DFT-PBEsol gives SZr2 (P6_3/mmc, hexagonal) a density of states within about 0.4 eV of the Fermi level of 0.604 states/eV per atom. PBEsol+D3 predicts that Ba2Ge3Mg6 (P31m, trigonal) has a density of states within about 0.4 eV of the Fermi level of 0.393 states/eV per atom. DFT-HSE06 gives the point defect Pb_In in In2OY6 (Fm-3m, cubic) (1-in-8 replacement) a density of states within about 0.4 eV of the Fermi level of 0.794 states/eV per atom. optB88-vdW predicts that the neutral point defect V_Pt (site 2 of 5) in ordered PtS0.2Se1.6Te0.2 (P3m1, trigonal) (simulation box of 45 atoms) has a density of states within about 0.4 eV of the Fermi level of 0.312 states/eV per atom. DFT-HSE06 gives the neutral point defect Zn_i in GaSrZn3 (I4mm, tetragonal) (simulation box of 25 atoms) a density of states within about 0.4 eV of the Fermi level of 0.324 states/eV per atom. DFT (LDA) gives CoCu (R-3m) a density of states within about 0.4 eV of the Fermi level of 0.813 states/eV per atom, a spin polarisation near the Fermi level of -48.06 % and a largest spin moment on one atom of 1.593 μB. DFT-HSE06 predicts that the neutral point defect V_Si (4-fold site) in Ca2Cu4GaSi3 (P-4m2, tetragonal) (simulation box of 30 atoms) has a density of states within about 0.4 eV of the Fermi level of 0.349 states/eV per atom. DFT-PBEsol gives the neutral point defect Sr_Ti in As4Pd3Sr2Ti (P-4m2, tetragonal) (simulation box of 40 atoms) a density of states within about 0.4 eV of the Fermi level of 0.358 states/eV per atom. TM gives ordered Hf0.5Zr0.5Br2Cl (C2, monoclinic) (remark: doubtful) a density of states within about 0.4 eV of the Fermi level of 0.583 states/eV per atom. DFT-PBEsol predicts that Cu substituting for Ti in gamma-TiAl (P4/mmm) (1 in 16) has a density of states within about 0.4 eV of the Fermi level of 0.852 states/eV per atom. SOGGA11 gives Ba4Zn6TlGaSn8 (I-42m) a density of states within about 0.4 eV of the Fermi level of 0.296 states/eV per atom and an energy of mixing from Ba2Zn3GaSn4 and Ba2Zn3TlSn4 in the P-4m2 structure of -1.398 meV/atom. DFT (LDA) predicts that the neutral point defect V_Rh in Mg2RhZr (F-43m, cubic) (simulation box of 32 atoms) has a density of states within about 0.4 eV of the Fermi level of 0.772 states/eV per atom.